Compound	Symmetry	Case	Theory	Volume [Å³/atom]
Ag₅CuSn₂	Pm, #6	ε_biax = +0.8% in the (001) plane	r2SCAN	18
Ca₂Sn₂O₅Te	I422, #97	at 2 GPa	MACE-MPA-0 (machine-learned potential)	16